r2SCAN meta-GGA run on sodium indium tungstate [P2, no. 3], with the lattice vectors of CuInW2O8 finished: hole mass (harmonic mean over directions) = 2.540 m_e